CO2 (P42/mnm) was studied in HSE06+D3 (remark: doubtful: two programs disagree under rVV10), where its lattice constant a equals 4.337 Å.
Within LDA, TaZrLaO₆ (P-31c) is found to have a hole mass (harmonic mean over directions) of 1.902 m_e.